DFT results

1. Hf2TaSe4Te2 (P3m1), -1% uniaxial strain along [1-100]: r²SCAN+D3(BJ) mean transverse strain 0.207 %
2. AlBAs2 (P-4m2), -0.8% uniaxial strain along [001]: r²SCAN mean transverse strain 0.229 %
3. Ag2Cs3Cl2Br3 (I4/mmm), -1% uniaxial strain along [110]: r²SCAN mean transverse strain 0.214 %
4. AlSiP (P3m1), -3% uniaxial strain along [0001]: r²SCAN mean transverse strain 0.602 %